Calculated properties

Task: estimate the PET-OMat-S (machine-learned potential) result for NpMn2 (Fd-3m).
Answer: formation energy 0.09 eV/atom

Q: What does r²SCAN+D3(BJ) give for mercury phosphide (HgP₂) (P6₃/mmc) (biaxially strained by +3% in the (0001) plane)?
A: The volume is 23.3 Å³/atom.

Q: What does PBEsol give for As₂Mg₄N (I4/mmm)?
A: The bulk modulus is 78 GPa.

Q: What does PET-OMat-S (machine-learned potential) give for UNi₅ intermetallic (F4̄3m) (biaxially strained by +3% in the (111) plane)?
A: The volume is 13.3 Å³/atom.

Task: estimate the PBEsol result for barium cerium cobalt oxide (BaCeCo₂O₆) (P4/mmm).
Answer: lattice constant a 3.811 Å, lattice constant c 7.521 Å, density 7.467 g/cm³, mean distance to the nearest neighbour 2.039 Å, shortest distance from O to its first shell of neighbours 1.870 Å and longest distance from O to its first shell of neighbours 1.919 Å

Q: What does WC give for barium tantalum oxide (BaTa₄O₆) (P4/mmm)?
A: The volume is 12.9 Å³/atom.

Task: estimate the PBEsol result for Mn₂Ir₅Rh₅ intermetallic (Pmmm).
Answer: volume 13.5 Å³/atom

Task: estimate the HSE06 result for Al₆As₇B (R3m) (biaxially strained by +2.25% in the (0001) plane).
Answer: computed band gap 0.90 eV

Q: What does Stillinger-Weber (force field) give for Cd₄SSe₂Te (P4̄m2) (+0.5% [001] uniaxial strain)?
A: The volume is 28.4 Å³/atom.

Task: estimate the rev-vdW-DF2 result for As₃Ba₂PRu₄ (Amm2).
Answer: density of states within about 0.2 eV of the Fermi level 0.363 states/eV per atom

Task: estimate the r2SCAN result for BrF₂NaSn (P2₁/m) (constrained to the NaSnF₂Cl lattice).
Answer: computed band gap 3.28 eV

Q: What does LDA give for hafnium tungsten sulfide (HfW₂S₈) (P3̄m1)?
A: The hole mass (harmonic mean over directions) is 0.594 m_e.

Q: What does PET-OMAD-S (machine-learned potential) give for As₄Ga₂In₃N (Cm)?
A: The elastic Debye temperature is 272.5 K.

Task: estimate the PBEsol+DMFT result for sodium chromium selenide (NaCrSe₂) (P3̄m1) (P = 1.5 GPa).
Answer: largest lasting moment of a d shell in the paramagnet 3.179 μB and largest instantaneous moment of a d shell 3.380 μB

Q: What does PBEsol+DMFT give for yttrium copper cobalt germanide (YCuCoGe₂) (I4̄m2)?
A: The largest lasting moment of a d shell in the paramagnet is 0.556 μB, the largest instantaneous moment of a d shell is 1.448 μB and the mass enhancement of the quasiparticles is 1.753.

Task: estimate the MGGAC result for As₂Se₅Sn₂ (P3̄m1) (ordered, space group P3̄m1, 0% unlike pairs).
Answer: density of states within about 0.4 eV of the Fermi level 0.374 states/eV per atom

Task: estimate the PET-OMat-S (machine-learned potential) result for zirconium palladium antimonide (ZrPd₂Sb) (P6₃/mmc).
Answer: elastic constant C44 44.35 GPa, Poisson's ratio (Hill average) 0.391, longitudinal speed of sound in a polycrystal 4.375 km/s, transverse speed of sound in a polycrystal 1.850 km/s and elastic Debye temperature 233.6 K

Q: What does HSE12 give for manganese scandium antimonide (MnScSb₂) (P3̄m1)?
A: The volume is 24.4 Å³/atom.

Q: What does rVV10 give for Co5B2 (Cmmm) (remark: doubtful: it relaxed to a cell whose proportions differ from the given one's by over 8%)?
A: The density of states within about 0.2 eV of the Fermi level is 1.122 states/eV per atom, the spin polarisation near the Fermi level is -53.52 %, the largest spin moment on one atom is 1.747 μB, the magnetocrystalline anisotropy (positive for an easy axis) is 0.065 meV/atom, the magnetocrystalline anisotropy per volume (positive for an easy axis) is 1.113 MJ/m³ and the orbital moment of the most magnetic element is 0.051 μB.

Q: What does r2SCAN give for CoO₆PSr₂ (Fm3̄m)?
A: The volume is 10.7 Å³/atom.

Q: What does rev-vdW-DF2 give for HgMoF6 (Fm-3m) (remark: doubtful)?
A: The density is 2.429 g/cm³, the mean distance to the nearest neighbour is 2.037 Å and the lattice constant a is 10.39 Å.

Q: What does r2SCAN give for iridium silicide (Ir₂Si) (Fm3̄m)?
A: The formation energy is -0.54 eV/atom.

Q: What does vdW-DF-cx give for Br₃HSi (P6₃) (P = 4 GPa) (remark: without LO-TO splitting)?
A: The highest zone-center phonon frequency is 2256 cm-1.

Q: What does r2SCAN give for TaPt intermetallic (Pm3̄m)?
A: The formation energy is -0.31 eV/atom.